Computed values

[PET-OMat-S+D3(BJ) (machine-learned potential)] In4Al2NAs5 in P3m1: polycrystalline shear modulus in the Voigt-Reuss-Hill approximation = 27.39 GPa, E_Hill = 71.90 GPa, elastic stiffness c11 = 98.74 GPa, elastic stiffness c12 = 45.23 GPa, elastic stiffness c13 = 39.19 GPa, elastic stiffness c33 = 132.7 GPa
[MACE-MPA-0 (machine-learned potential)] Ba2SrRuSe6 in I4/m: formation energy per atom = -1.2 eV per atom
[PBEsol] tetragonal Li8AuCu in I4_1/a, (001)-plane biaxial strain: +1%, cell clamped out of plane: computed VBM–CBM gap = 0.0 eV
[LDA] cubic PtW3 in Pm-3n: near-Fermi-level density of states (DOS, window half-width ≈ 0.2 eV) = 0.917 states/eV per atom
[HSE06+BSE] HP-clinoenstatite magnesium metasilicate: real part of the complex refractive index at 589 nm with excitonic effects = 1.719 [measured: MgSiO3 (enstatite): refractive index = 1.65 (approximate average index)]
[SCAN+rVV10] tetragonal Pt2Co3Fe3 in P4mm: net magnetization = 1.9 Bohr magnetons per atom
[vdW-DF-cx+U] monoclinic manganese(III) fluoride in C2/c, up-up-down-down antiferromagnetic order (remark: doubtful: it relaxed to a cell whose proportions differ from the given one's by over 8%): net magnetization = 0.0 Bohr magnetons per atom
[HSE06] rhombohedral Mn3Mg4S6Se in R3m: volume per atom = 23 Å³/atom
[HISS] monoclinic Al7NiRh2Ru4 in C2/m: near-Fermi-level density of states (DOS, window half-width ≈ 0.4 eV) = 0.183 states/eV per atom
[PBEsol] tetragonal Co4VHf3 in P4/mmm, (001) in-plane biaxial strain of +2%: net magnetization = 0.5 Bohr magnetons per atom
[rMS-RPBEl] CuAu-ordered copper indium sulfide in P-4m2, ε_[110] = -0.5%, uniaxial: optical absorption threshold at 10 per micron = 1.705 eV, reflectance at 589 nm = 25.05 %, refractive index at a wavelength of 589 nm = 2.758, 589 nm extinction coefficient = 0.772, refractive index at a wavelength of 193 nm = 1.895, 193 nm extinction coefficient = 1.680 [measured: unstrained CuInS2 (chalcopyrite, I-42d): refractive index = 2.6]
[PET-OMat-S (machine-learned potential)] Bi2CN2O2 in P-3m1, +1.2% biaxial strain in the (10-10) plane: volume per atom = 16 Å³/atom